PBEsol on HSE06 geometries run on tetragonal rutile O2Sn, Ni_Sn, charge -2, spin 1, about D2h symmetry, nucleus: Ni with 6 O at 2.08 to 2.09 Å, part of the defect and with the most spin (remark: transition-metal guests' couplings missed their lab check; not a gapped ground state in this method; much of the isotropic part may be the PAW potential's error; the orbital term is left out, and may be large) finished: isotropic component of the nickel-61 hyperfine tensor = 67.3 MHz
r2SCAN on HSE06 geometries run on beta-CSi, Ni_Si, 3C polytype, charge -1, spin 3/2, about Td symmetry, nucleus: Ni with 4 C at 1.98 Å, part of the defect and with the most spin (remark: transition-metal guests' couplings missed their lab check; much of the isotropic part may be the PAW potential's error; the orbital term is left out, and may be large) finished: isotropic component of the nickel-61 hyperfine tensor = 30.6 MHz